Formula  Symmetry  Functional  Result
YNi₃Al₉  R32, #155  r2SCAN meta-GGA  closest Ni–Al contact distance 2.31 Å; closest Y–Al contact distance 2.98 Å
LaY₂PuO₈  Cmmm, #65  r2SCAN meta-GGA  closest Pu–O contact distance 2.00 Å; closest Y–O contact distance 2.18 Å; closest La–O contact distance 2.28 Å